DFT results

Formula & Symmetry & System & Theory & Remark & Result \\
\hline
hafnon (HfSiO$_{4}$) & - & Pd$_{\mathrm{i}}$ migration, path: the lowest for long-range travel along one line, charge 0 & r²SCAN & not checked against measurements & lowest principal value of the elastic dipole difference, saddle point minus orientation-averaged ground state (positive = expansive) -3.1 eV; middle principal value of the elastic dipole difference between the transition state and the orientational average of the ground state, positive for expansion -1.3 eV; largest principal value of the saddle-point elastic dipole tensor relative to the orientationally averaged ground-state dipole tensor (positive for lattice expansion) 2.3 eV \\
the reaction CCHCHC* → CHCHC* + C* on Si-terminated hexagonal MoSi2(10-11) & - & - & RPBE//rev-vdW-DF2 & - & activation energy from the adsorbed reactant 1.29 eV \\
Mo & Im$\bar{3}$m & Ti_Mo + B_i defect complex, 108-site supercell, 2.23 Å apart, sharing 2 host neighbours, B beside 5 Mo & PBEsol on rescaled r2SCAN geometries & not checked against measurements; the interaction reaches far, so further shells and periodic images may matter & binding energy (positive for attraction) 0.008 eV \\
monoclinic HfO2 & P21/c & Nb on Hf's site next to interstitial O, charge -2, spin 1/2, about C1 symmetry, nucleus: Hf with 8 O at 2.07 to 2.53 Å, 3.37 Å from the atom with the most spin & DD-PBE0 on HSE06 geometries & - & integrated spin magnetization in the atom's Voronoi volume 0.004 electrons \\
zinc-blende GaSb & F-43m & Sc on Ga's site, charge 0 & r²SCAN & - & mean Bader charge on 4 Sb atoms at 2.8 Å from the defect centre -0.65 e; mean Bader charge on 11 Ga atoms at 4.4 Å from the defect centre 0.32 e; net Bader charge of one antimony atom located 5.1 Å from the centre of the defect -0.31 e \\
IrF$_{6}$ on CH$_{3}$/Ir(211) at a precoverage of 6.4 CH$_{3}$/nm² & - & 1.09 nm² cell & rev-vdW-DF2 & this method missed its lab check on clean surfaces; an adsorbed state may be short-lived; it binds differently on the clean surface & change in E$_{ads}$ with respect to the pristine surface (positive = less strongly bound) 0.49 eV \\
amorphous In-Ga-Zn-O (In:Ga:Zn = 2:3:1) & - & O atom (neighbours Ga at 1.82 Å (which has 4 O), Ga at 1.86 Å (4 O), Zn at 1.91 Å (3 O); 3.62 Å from the defect) at an O vacancy (charge 0; the missing O was bonded to 2 Ga and 1 Zn; nearest metals Ga at 0.9 Å, Ga at 2.0 Å, Zn at 2.2 Å, Zn at 2.9 Å and Ga at 3.2 Å), 1 eV broadening, energy scale calibrated to ZnO's measured peak & r2SCAN with half a core hole & not checked against measurements; a learned potential made the glass; includes a lasting rearrangement of the glass & height of the only peak in the O K-edge absorption cross-section 1.33 Mb \\
In-Ga-O in the amorphous phase (In:Ga at. ratio 3:1) & - & O atom (bonded to 4 In; 3.76 Å from the defect) at interstitial H (charge +1; as a hydroxyl; nearest metals Ga at 2.5 Å, In at 2.6 Å, In at 2.9 Å, In at 3.0 Å and In at 3.1 Å) & LAK on r2SCAN geometries & such values missed their lab check; a learned potential made the glass; the sign means little, as η is near 1 & oxygen-17 quadrupolar coupling C_Q -1.82 MHz \\
bixbyite In$_{2}$O$_{3}$ & Ia$\bar{3}$ & Pb$_{\mathrm{In}}$ defect, C2-symmetric In site, charge +1 & HSE06 & - & on-site force constant of Pb along the softest direction 18.3 eV/Å²; on-site force constant of Pb along the intermediate principal axis 22.7 eV/Å²; on-site IFC of Pb (stiffest axis) 26.3 eV/Å² \\
B-Nb$_{2}$O$_{5}$ & C2/c & N$_{\mathrm{O}}$ defect, on the 8f site with 2 Nb neighbours at a mean 1.94 Å & r2SCAN with HSE06 band edges & this method missed its lab check on levels & no-phonon line energy for electron trapping by the defect in charge state 0 2.26 eV; lattice reorganization energy λ (e⁻ capture, initial q = 0) 0.91 eV; mean energy of the phonons coupled to electron capture by a center of charge 0 65 meV; lower bound on the electron–phonon coupling strength (Huang–Rhys S) for electron capture at defect charge 0 14.0; classical ΔE$_{b}$ for nonradiative electron capture at charge 0 0.50 eV; PL FWHM (300 K, electron capture, initial charge 0) 0.62 eV \\
aqueous conversion of [Y(SO4)2(H2O)7]⁻ (capped square antiprismatic, singlet, ligand bound by 2 sulfuryl O) to [Y(SO4)2(H2O)5]⁻ (capped trigonal prismatic, singlet, ligand bound by 2 sulfuryl O) & - & balanced by liquid water; ligand, in any protonation state: sulfate & PBE0-D3(BJ)/SMD//B3LYP-D4 with no outer waters & not checked against measurements & ΔG⦵ at 25 °C -21.3 kJ/mol \\
a-InGaZnO (In:Ga:Zn = 4:2:3) with one O atom replaced by Cl & - & at an O site originally bonded to Ga at 1.82 Å, Zn at 1.97 Å, Zn at 2.02 Å, In at 2.26 Å & r²SCAN & a learned potential made the glass; not checked against measurements; one site in one model; includes a lasting rearrangement of the glass & O-vacancy filling reaction energy vs. ½Cl$_{2}$ (q$_{empty}$ = +2, q$_{filled}$ = +1, E$_{F}$ at CBM, favorable below zero) -1.44 eV \\